Computed values

With DFT (r2SCAN), we obtain for the (0001) surface of hexagonal Cd3Gd [P63/mmc] a vacuum work function of 3.75 eV.
Calculations on the (011) surface of orthorhombic BiHg2Cs [Pnma] with DFT (r2SCAN) yield a vacuum work function of 2.31 eV.
Calculations on the (110) surface of tetragonal Nb2Zr [I4/mmm] with DFT (r2SCAN) yield a vacuum work function of 4.37 eV.
Calculations on the (001) surface of tetragonal thorium disilicide [I41/amd] with DFT (r2SCAN) yield a vacuum work function of 4.38 eV.
Calculations on the (021) surface of orthorhombic Zn2Au10Sr [Fmmm] with DFT (r2SCAN) yield a vacuum work function of 4.44 eV.
With DFT (r2SCAN), we obtain for the (221) surface of tetragonal Ga2CuZr [P4/mmm] a vacuum work function of 3.95 eV.
With DFT (r2SCAN), we obtain for the (001) surface of orthorhombic PdTiSi [Pnma] a vacuum work function of 4.25 eV.
With DFT (r2SCAN), we obtain for the (11-1) surface of monoclinic Sc4O [P2/m] a vacuum work function of 3.31 eV.
Calculations on the (111) surface of B2 RhY [Pm-3m] with DFT (r2SCAN) yield a vacuum work function of 3.28 eV.
Calculations on the (100) surface of cubic Laves phase Fe2Y with r²SCAN+rVV10 yield a vacuum work function of 3.27 eV.
Calculations on the (001) surface of monoclinic Sn2Th3N2 [C2/m] with r²SCAN+rVV10 yield a vacuum work function of 4.18 eV.
With DFT (r2SCAN), we obtain for the (113) surface of tetragonal InPd5As [P4/mmm] a vacuum work function of 4.76 eV.
With DFT (r2SCAN), we obtain for the (111) surface of orthorhombic CoMn2B2 [Cmmm] a vacuum work function of 4.83 eV.
Calculations on the (110) surface of tetragonal Pd2Ti [I4/mmm] with DFT (r2SCAN) yield a vacuum work function of 4.43 eV.
Calculations on the (331) surface of cubic Fe2Sc [Fd-3m] with DFT (r2SCAN) yield a vacuum work function of 3.47 eV.
Calculations on the (11-21) surface of CaCu5-type Fe5Th with DFT (r2SCAN) yield a vacuum work function of 3.73 eV.